Q: What does r2SCAN+rVV10 give for a bilayer of GaSe-type In2SSe (S-In-In-Se from the bottom) on InSe with its upper layer shifted 1/6 of the cell's long diagonal from AbbA AccA stacking (sites lettered from the bottom, anions in capitals, strained to a common lattice, AbbA BaaB is at 1/3) (remark: not checked against measurements)?
A: The energy relative to AbbA BaaB stacking is 56.42 meV per unit cell, the interlayer spacing between the facing atomic planes is 3.500 Å and the electrostatic potential step (vacuum above minus below) is 167.9 mV.

Q: What does rev-vdW-DF2 give for an antiparallel bilayer of GaSe-type AlSe on GaSe in AbbA CbbC stacking (atomic planes listed from the bottom, A/B/C for anions, layers strained to share one in-plane unit cell) (remark: not checked against measurements; sensitive to the choice of valence shells)?
A: The energy relative to AbbA BaaB stacking is -1.22 meV per unit cell and the interlayer spacing between the facing atomic planes is 3.224 Å.